| Crystal | Space group | Case | Theory | Remark | Result |
|---|---|---|---|---|---|
| ligand redistribution MoF₆(g) + SiH(CH₃)₃(g) → MoHF₅(g) + SiF(CH₃)₃(g) | - | - | r2SCAN-D4//ωB97X-D3(BJ) | not checked against measurements; part of the path wasn't followed, so the barrier may be higher | activation enthalpy at 298 K relative to the separated reactants on the singlet surface 54.7 kJ/mol |
| the reaction CHC* → CH* + C* on Si-terminated NiSi2(111) | - | - | rev-vdW-DF2 | the surface itself rearranges | length of the breaking C-C bond at the TS 1.95 Å; ν_imag of the transition state (magnitude, slab frozen) 339 cm^-1; Bader charge on the adsorbate in the transition state (net) -2.79 e; zero-point energy correction to the forward activation energy -0.06 eV |
| β-Si3N4(0001) with 6.0 OH and 6.0 NH per nm² | - | H2 adsorbed on a full inhibitor layer of bis(dimethylamino)dimethylsilane (bound by SiMe2(NMe2)2 + H* → SiC4H12N* + C2H7N; 2.0 per nm²), 1.50 nm² cell | r2SCAN+rVV10 | the slab has a lower form | nearest molecule-to-surface H-H distance 2.76 Å; net QTAIM (Bader) charge of the adsorbed species 0.00 e |
| gaseous PbI3⁻ | - | singlet, anion of: lead triiodide | ωB97X-D3(BJ) | - | distance between the central Pb atom and a coordinating I atom 2.849 Å; iodine–lead–iodine angle 98 degrees |
| La,Ce-codoped polar orthorhombic (Pca2_1) HfO₂ with La on 12.5% and Ce on 6.25% of the cation sites and compensating vacancies on 3.12% of the O sites | - | stress-free, one quasi-random Hf26La4Ce2O62 cell | LDA | not checked against measurements; the polar phase is strongly distorted | Hill average of the bulk modulus, KH 219 GPa; modulus of rigidity (Hill average) 92 GPa |
| the reaction TiI4* → TiI3* + I* on Si/Ti-terminated Ti5Si3(0001) | - | - | RPBE//rev-vdW-DF2 | its magnetic state may differ from rev-vdW-DF2's; the program warned about an electronic state; the barrier may be far too high, as the path may not begin at the reactant's lowest pose; it probably has a faster way to split | activation energy from the adsorbed reactant 0.37 eV; Ea,app (from the gas-phase reactant) -1.29 eV |
| reaction W((CH3)3CN)2(N(CH3)2)2* → W((CH3)3CN)2(CH3NCH2)(N(CH3)2)* + H* on W(110) | - | - | RPBE//rev-vdW-DF2 | this method puts whole depositions too far uphill | ΔE of reaction with adsorbates at infinite separation -1.03 eV |
| P4mm BaTiO₃(001) slab between two RuO₂-terminated SrRuO₃(001) electrodes held at the same potential | - | 9 cation planes thick, ending in BaO, cubic perovskite SrRuO3 strained to fit the film, abrupt single-domain model, polarity named as it started | RPBE on r2SCAN+rVV10 geometries | not checked against measurements; the film is so thin that its interfaces distort its middle; the film lost most of its polarization as it relaxed | out-of-plane electric field E_film (negative if opposed to the polarization P) -0.4 MV/cm |
| surface step CH₃N(C)CH₂CNCH₃* + O* → CH₃N(C)CH₂CNCH₂* + OH* on the (111) face of nickel | - | - | rev-vdW-DF2 | - | r(C···H) of the scissile bond in the transition structure 1.60 Å; H–O distance in the transition state, forming bond 1.11 Å; ν_imag of the transition state (magnitude, slab frozen) 797 cm^-1; Bader charge on the adsorbate in the transition state (net) -1.36 e; zero-point energy correction to the forward activation energy -0.16 eV |
| ordered In₀.₇₅Al₀.₂₅As | No. 215 | point defect Si_As, an ordered alloy, with the pure elements as reservoirs | rev-vdW-DF2 with HSE06 band edges | not checked against measurements | ΔHf (EF = E_VBM + Eg/2) 1.54 eV; ground-state defect charge for EF − EV = Eg/2 -1 e |
| gallium nitride (GaN) | - | point defect V_N, charge 0, spin 1/2, about Cs symmetry, nucleus: Ga with 4 N at 1.94 to 1.96 Å, 6.05 Å from the atom with the most spin, mean of 2 alike | r2SCAN on HSE06 geometries | the isotropic part lacks core polarization; in a test radical the isotropic part was over 25% off the all-electron value | Fermi contact term for ⁶⁹Ga 31.3 MHz; axial hyperfine coupling constant b of ⁶⁹Ga (with A∥ = a + 2b) 2.30 MHz |
| (100)-oriented Si₀.₅Ge₀.₅ in the 2×1 dimer reconstruction with one chemisorbed H at every dimer atom | - | C atom (in C4H12HfO4; bonded to 3 H and O; C-O 1.46 Å) of reacted Hf(OMe)4 (inserted into a surface Ge-Si bond), coverage 0.82 per nm² | HSE06 ΔSCF on r2SCAN+rVV10 geometries | its lab check passed, but had no case like this; one random arrangement of the alloy; other products may be lower; less sure, as electrons probably drifted into a level that the hole pulls down | binding energy Eb of the carbon 1s level with respect to the vacuum level of the surface without adsorbates (calibrated to one measured line) 291.57 eV |
| the gas-phase dissociative ionization e⁻ + BiH2 → BiH⁺ + H + 2 e⁻ | - | - | PBE0-D3(BJ)//ωB97X-D3(BJ) | not checked against measurements | thermochemical threshold Eth(0 K) 10.24 eV |
| aqueous [Zr(C6H5O7)(OH)(H2O)4] | - | square antiprismatic, singlet, ligand bound by 1 alcohol O and 2 carboxyl O, protonated at carboxyl O; ligand, in any protonation state: citrate | B3LYP-D4/C-PCM with 12 explicit outer waters | - | mean bond length from Zr to the ligand's alcohol O 2.092 Å; dav(Zr–O_carboxyl) 2.224 Å; mean Zr–O(hydroxo) distance 2.055 Å; average zirconium–water bond length 2.323 Å; number of hydrogen bonds accepted from the solute by outer-shell water molecules 8; number of hydrogen bonds donated to the solute by outer-shell water molecules 7 |
| surface-bound SiClI₃ on silicon-terminated tetragonal WSi₂(112) | - | - | rev-vdW-DF2 | this method missed its lab check on binding energies; an adsorbate has partly split | harmonic free energy of adsorption at 10 Pa and 200 °C 0.09 eV; harmonic free energy of adsorption at 10 Pa and 300 °C 0.35 eV; harmonic free energy of adsorption at 10 Pa and 400 °C 0.60 eV |
| the gas-phase reaction Ir(EtCp)(cod) → IrH(cod) + cyclo[C(CHCH3)CHCHCHCH] | - | cod: 1,5-cyclooctadiene | transition-state theory on CCSD(T)//PBE0-D3(BJ) with Lindemann falloff | the same calculation in ωB97M-V missed its lab check on main-group rates; the saddle lies below the separated products | log10(k/s⁻¹) at 300 °C and 100 Pa N₂ -16.2 |